Computed values

freestanding (1̄11)-oriented monoclinic HfO₂ (P21/c) thin film with a thickness of 6 cation layers, bare, doped with 1 Mg for Hf and 1 O vacancy per 44 Å² cell, dopants in the second cation layer by one-shot HSE06 on r2SCAN+rVV10 orbitals and geometries (remark: the same calculation in r2SCAN+rVV10 missed its lab check; includes a move of the O vacancy to the surface) -> segregation energy from the film's middle (negative if favorable) -0.653 eV per Mg